{"compound": "monoclinic Ti2CoAl", "space_group": "Cm, no. 8", "system": "vanadium atom occupying a titanium lattice site (3-fold site), 1/18 substitution", "method": "MS-PBEl", "density of states within about 0.4 eV of the Fermi level [states/eV per atom]": 0.841, "spin polarisation near the Fermi level [%]": -5.94}
{"compound": "monoclinic NbRh", "space_group": "P2/m, no. 10", "method": "OFR2", "density of states within about 0.4 eV of the Fermi level [states/eV per atom]": 0.970}
{"compound": "rhombohedral NiCu2Al2", "space_group": "R3m, no. 160", "method": "HSE06", "density of states within about 0.4 eV of the Fermi level [states/eV per atom]": 0.328}
{"compound": "hexagonal Ti2RhGa3", "space_group": "P6_3/mmc, no. 194", "system": "silicon atom occupying a gallium lattice site (11-fold site), 1/18 substitution", "method": "HISS", "density of states within about 0.4 eV of the Fermi level [states/eV per atom]": 0.351}
{"compound": "orthorhombic Y2Pt4NiGa3", "space_group": "C222, no. 21", "system": "cadmium atom occupying a gallium lattice site (8-fold site), 1/9 substitution", "method": "HSE06", "density of states within about 0.4 eV of the Fermi level [states/eV per atom]": 0.375}
{"compound": "tetragonal Ag5Se4", "space_group": "I4/m, no. 87", "system": "copper atom occupying a silver lattice site (6-fold site), 1/15 substitution", "method": "HSE06", "density of states within about 0.4 eV of the Fermi level [states/eV per atom]": 0.351}
{"compound": "SrRh2As2", "space_group": "P21/c", "system": "(001) surface, 12.6 Å film", "method": "r2SCAN", "density of states within about 0.4 eV of the Fermi level [states/eV per atom]": 0.372}
{"compound": "tetragonal HfTi4N5", "space_group": "I4/mmm, no. 139", "system": "bismuth atom occupying a hafnium lattice site, 1/5 substitution", "method": "TM", "density of states within about 0.4 eV of the Fermi level [states/eV per atom]": 0.424}